Rb2OsO4 (Amm2) by DFT (r2SCAN) => V/N 17.7 Å³/atom